Q: What does PET-OMat-S (machine-learned potential) give for tetragonal Rb<sub>2</sub>SrCaP<sub>2</sub> (P-4m2)?
A: The G<sub>VRH</sub> is 9.27 GPa, the VRH-averaged elastic modulus E is 24.24 GPa, the stiffness matrix element C11 is 40.49 GPa, the stiffness matrix element C12 is 7.45 GPa, the stiffness matrix element C13 is 14.19 GPa and the stiffness matrix element C33 is 36.46 GPa.

Task: estimate the rMS-RPBEl result for monoclinic BaSrCaIn<sub>2</sub>Sb<sub>4</sub> (P2<sub>1</sub>/m) (2 + 2 superlattice).
Answer: DOS within ~0.4 eV of E<sub>F</sub> 0.217 states/eV per atom

Task: estimate the DFT (PBEsol) result for tetragonal LiCu<sub>3</sub> (I4/mmm).
Answer: mean atomic volume 11 Å^3/atom

Task: estimate the HSE06 hybrid DFT result for orthorhombic Li<sub>4</sub>SiGeTe<sub>6</sub> (Pmm2) (2 + 2 superlattice).
Answer: average distance between Ge and its 4 nearest neighbours 2.614 Å